{"compound": "Si5C", "space_group": "I-4m2", "system": "+1.5% biaxial strain in the (001) plane", "method": "PBEsol", "electronic density of states near the Fermi level (within about 0.2 eV) [states/eV per atom]": 0.056, "energy relative to the unstrained structure [meV/atom]": 4.405, "mean biaxial stress (tension positive) [GPa]": 2.882}